When an orthorhombic (Pca2_1) ZrO₂(001) ferroelectric capacitor with N-terminated ZrN(111) electrodes at zero bias (8 cation planes thick, rock-salt ZrN strained to fit the film, single domain, polarization counted from cubic fluorite, at the interface that the polarization points toward) is calculated with r2SCAN+rVV10 (remark: not checked against measurements; the electrode is strained by up to 6.2%; an electrode reconstructed; an interface reacted; the film reconstructed here), the areal density of contacts between zirconium in the film and nitrogen in the electrode is 10.0 per nm², the smallest interatomic separation between film-side Zr and electrode-side N is 2.00 angstrom, the mean separation of film Zr and electrode N atoms in contact across the interface is 2.21 angstrom, the areal density of contacts between oxygen in the film and zirconium in the electrode is 11.3 per nm², the smallest interatomic separation between film-side O and electrode-side Zr is 2.07 angstrom and the mean separation of film O and electrode Zr atoms in contact across the interface is 2.24 angstrom.